First-principles data

Compound & Space group & System & Functional & Remark & Result \\
\hline
Ti$_{2}$N$_{2}$ClBr & Pmm2 & - & PBE+D3(BJ) & doubtful & mean electron effective mass 0.32 electron masses \\
Cd2SnO4 & - & (010) film, about 10 Å thick & PBEsol+U & - & computed smallest direct gap 0.704 eV \\
(11$\bar{2}$0) BGaN$_{2}$ surface & No. 160 & film thickness 8.6 Å & PBEsol & - & ionization potential 5.34 eV \\
ordered W$_{0.75}$Mo$_{0.25}$SeTe$_{0.75}$S$_{0.25}$ & No. 6 & - & r2SCAN+rVV10 & doubtful & mean electron effective mass 0.45 electron masses \\
MgZnO2 & R-3m & (11-20) surface, 6.1 Å film & LDA & - & electron affinity 4.55 eV \\
(11$\bar{2}$0) ordered Ga$_{0.4}$Al$_{0.6}$As surface & No. 160 & film thickness 6.1 Å & PBE & - & mean distance to the nearest neighbour 2.471 Å; distance between the film's outermost nuclei 4.559 Å; shortest distance between two atoms 2.448 Å \\
ordered Hf$_{0.25}$Ti$_{0.75}$N & No. 12 & - & PBE & - & lattice constant a 10.12 Å; lattice constant b 3.066 Å; lattice constant c 5.327 Å; density 7.708 g/cm³; mean distance to the nearest neighbour 2.123 Å; β of the conventional cell 99.88 ° \\
(001) Au$_{2}$Ti surface & No. 139 & film thickness 8.5 Å & PBEsol & - & density of states within about 0.2 eV of the Fermi level 1.123 states/eV per atom; spin polarisation near the Fermi level 11.63 %; largest spin moment on one atom 0.117 μB \\
zincblende scandium(III) nitride & - & lead-for-scandium substitution, sublattice concentration 1/16 & PET-OMat-S+D3(BJ) (machine-learned potential) & - & substitution energy 4.89 eV \\
(100) PtSi$_{2}$Ti surface & No. 31 & film thickness 3.6 Å & LDA & - & ionization potential 4.08 eV \\
Cu3Sn & P63/mmc & (0001) surface, 4.3 Å film & WC & - & density of states within about 0.2 eV of the Fermi level 0.519 states/eV per atom \\
FeLiP & No. 129 & - & SCAN & - & density of states within about 0.2 eV of the Fermi level 0.471 states/eV per atom \\
orthorhombic PtSi & Pnma & neutral Pt interstitial, 32-atom cell, Si-rich & MACE-MPA-0 (machine-learned potential) & - & formation energy 3.33 eV \\
CdCl2-type nickelous iodide & - & 2D sheet, N = 3 layers & PBE+D3(BJ) & not the ground state & electron affinity 5.00 eV \\
alpha-lithium aluminium oxide & No. 166 & cadmium-for-lithium substitution, sublattice concentration 1/16 & LDA & - & lattice constant a 2.802 Å; lattice constant c 14.43 Å; mean distance from the doped site to its 6 nearest neighbours 2.270 Å; change in volume per atom 5.042 % \\
(010) GeN$_{2}$OSi surface & No. 9 & film thickness 11.3 Å & PBEsol & - & computed smallest direct gap 2.506 eV \\